Simulation summary

Q: What does r2SCAN+rVV10 give for In3SbSe6 (P-1)?
A: The max. principal κL (300 K, BTE, r2SCAN) is 1.24 W/mK.

Q: What does r²SCAN give for Gd2Ni2In (Cmmm)?
A: The crystal density is 8.77 g/cm^3, the energy above the lowest-energy combination of other phases is -22 meV/atom, the cohesive energy (E_coh) is 4.43 eV atom⁻¹ and the Fermi-level density of states is 0.60 per eV per atom.

Task: estimate the HSE06 result for diopside (CaMgSi2O6) (C2/c).
Answer: calculated energy gap 7.01 eV

Q: What does r2SCAN+rVV10 give for the SnS2O6F2(1 0 1) surface (P21/c)?
A: The specific surface energy is 0.27 J/m2.